[SCAN+rVV10] Ge2LaNi2 [I4/mmm]: mean density of states in a window of roughly ±0.2 eV centred on EF = 0.763 states/eV per atom
[TM] D022 Ni3V, +1.5% biaxial strain in the (001) plane: mean density of states in a window of roughly ±0.2 eV centred on EF = 0.641 states/eV per atom, mean Fermi speed = 2.740 10⁵ m/s, strain energy per atom = 4.824 meV atom⁻¹, average in-plane stress (σxx + σyy)/2 (tensile > 0) = 4.746 GPa
[r2SCAN meta-GGA] Ag2BeSnTe4 [I-42m]: mean density of states in a window of roughly ±0.2 eV centred on EF = 0.100 states/eV per atom
[DFT (PBEsol)] HfCr2N [P4/nmm], on the lattice of HfV2N: mean density of states in a window of roughly ±0.2 eV centred on EF = 0.629 states/eV per atom
[r2SCAN meta-GGA] LaLiMgPd2 [I-4m2], +0.8% uniaxial strain along [100]: mean density of states in a window of roughly ±0.2 eV centred on EF = 0.462 states/eV per atom, strain energy per atom = 0.243 meV atom⁻¹, uniaxial stress (tension positive) = 0.507 GPa
[BEEF-vdW] AlGa2Zr [P4/mmm]: mean density of states in a window of roughly ±0.2 eV centred on EF = 0.467 states/eV per atom, mean Fermi speed = 6.922 10⁵ m/s
[r2SCAN meta-GGA] Be3HgSe3Te [P3m1]: mean density of states in a window of roughly ±0.2 eV centred on EF = 0.333 states/eV per atom
[r2SCAN meta-GGA] CuRuTa2 [Cmmm]: mean density of states in a window of roughly ±0.2 eV centred on EF = 0.636 states/eV per atom, mean Fermi speed = 5.047 10⁵ m/s, intraband plasma frequency ωp (isotropic average) = 5.760 eV, directionally averaged resistivity–mean free path product = 8.739 10⁻¹⁶ Ω m²
[WC] Al4Ca3Ga2 [P-62m] (remark: doubtful): mean density of states in a window of roughly ±0.2 eV centred on EF = 0.382 states/eV per atom
[r2SCAN meta-GGA] InMoTi2 [P4/mmm]: mean density of states in a window of roughly ±0.2 eV centred on EF = 0.656 states/eV per atom, mean Fermi speed = 3.266 10⁵ m/s, intraband plasma frequency ωp (isotropic average) = 3.688 eV, bare in-plane plasma frequency ωp,ab = 3.795 eV, c-axis Drude plasma frequency = 3.463 eV, directionally averaged resistivity–mean free path product = 14.73 10⁻¹⁶ Ω m²
[r2SCAN meta-GGA] S2SnTe2W [P3m1] (remark: doubtful): mean density of states in a window of roughly ±0.2 eV centred on EF = 0.409 states/eV per atom
[HSE06 hybrid DFT] RhPt2Sn [P4/mmm], +2.4% uniaxial strain along [110], other dimensions held: mean density of states in a window of roughly ±0.2 eV centred on EF = 0.507 states/eV per atom, mean Fermi speed = 3.439 10⁵ m/s, strain energy per atom = 9.372 meV atom⁻¹, uniaxial stress (tension positive) = 7.710 GPa
[BEEF-vdW] Au4PdSn [C2/m], +2.25% biaxial strain in the (010) plane, other dimensions held: mean density of states in a window of roughly ±0.2 eV centred on EF = 0.373 states/eV per atom
[r2SCAN meta-GGA] Al3Cr [I4/mmm] (remark: not the ground state): mean density of states in a window of roughly ±0.2 eV centred on EF = 0.424 states/eV per atom, mean Fermi speed = 4.877 10⁵ m/s, spin polarisation near the Fermi level = -22.13 %, largest on-site spin moment = 2.460 μ_B
[r2SCAN meta-GGA] Co2Ta3W [Fmm2]: mean density of states in a window of roughly ±0.2 eV centred on EF = 0.816 states/eV per atom
[HSE06 hybrid DFT] Ir3CuAl4 [P4/mmm]: mean density of states in a window of roughly ±0.2 eV centred on EF = 0.231 states/eV per atom
[mBEEF] Ba2ZrTaO6 [Fm-3m], on the lattice of Ba2TiTaO6: mean density of states in a window of roughly ±0.2 eV centred on EF = 0.183 states/eV per atom
[DFT-LDA] B4Co2LaRu2Y [C222], -0.75% uniaxial strain along [100]: mean density of states in a window of roughly ±0.2 eV centred on EF = 0.292 states/eV per atom
[DFT (PBEsol)] Zr2HfC2N [P-3m1]: mean density of states in a window of roughly ±0.2 eV centred on EF = 0.177 states/eV per atom, G_Hill = 190.6 GPa, polycrystalline Young's modulus (Hill) = 456.4 GPa, single-crystal elastic constant C11 = 502.3 GPa, single-crystal elastic constant C12 = 122.0 GPa, single-crystal elastic constant C13 = 132.3 GPa
[SOGGA] Au2InSbSn2 [P-4m2]: mean density of states in a window of roughly ±0.2 eV centred on EF = 0.413 states/eV per atom
[rVV10] 2H-Te2V, on the lattice of MoTe2: mean density of states in a window of roughly ±0.2 eV centred on EF = 0.245 states/eV per atom, spin polarisation near the Fermi level = -2.94 %, largest on-site spin moment = 1.019 μ_B
[HSE06 hybrid DFT] Mn2Ge [P63/mmc], +4.5% shear strain between [0001] and [11-20]: mean density of states in a window of roughly ±0.2 eV centred on EF = 0.611 states/eV per atom, spin polarisation near the Fermi level = -51.43 %, largest on-site spin moment = 4.256 μ_B
[DFT (PBEsol)] SrGaP [P4/nmm], on the lattice of SrSnP: mean density of states in a window of roughly ±0.2 eV centred on EF = 0.210 states/eV per atom
[AM05] C3Hf2Nb [P-3m1], +0.8% uniaxial strain along [0001]: mean density of states in a window of roughly ±0.2 eV centred on EF = 0.271 states/eV per atom
[DFT-LDA] AuTa3 [P4/mmm]: mean density of states in a window of roughly ±0.2 eV centred on EF = 0.871 states/eV per atom, mean Fermi speed = 3.998 10⁵ m/s
[r2SCAN meta-GGA] Mo2SnC [P-6m2], on the lattice of Mo2GaC: mean density of states in a window of roughly ±0.2 eV centred on EF = 0.708 states/eV per atom, mean Fermi speed = 4.590 10⁵ m/s, intraband plasma frequency ωp (isotropic average) = 6.026 eV, bare in-plane plasma frequency ωp,ab = 6.526 eV, c-axis Drude plasma frequency = 4.873 eV, directionally averaged resistivity–mean free path product = 7.259 10⁻¹⁶ Ω m²
[HSE12] GeSc2Se [R-3m]: mean density of states in a window of roughly ±0.2 eV centred on EF = 0.098 states/eV per atom
[AM05] Ru5Ni [P-6m2]: mean density of states in a window of roughly ±0.2 eV centred on EF = 0.948 states/eV per atom
[DFT-LDA] MnNiPdSe6 [P312] (remark: not the ground state): mean density of states in a window of roughly ±0.2 eV centred on EF = 0.436 states/eV per atom, spin polarisation near the Fermi level = -4.33 %, largest on-site spin moment = 2.766 μ_B
[r2SCAN meta-GGA] CoHf2N [Cmcm]: mean density of states in a window of roughly ±0.2 eV centred on EF = 0.624 states/eV per atom
[HSE12] FeNiTi4 [P4/mmm]: mean density of states in a window of roughly ±0.2 eV centred on EF = 0.488 states/eV per atom
[rev-vdW-DF2] LaNRh2Si2 [I4/mmm], +3% biaxial strain in the (100) plane: mean density of states in a window of roughly ±0.2 eV centred on EF = 0.416 states/eV per atom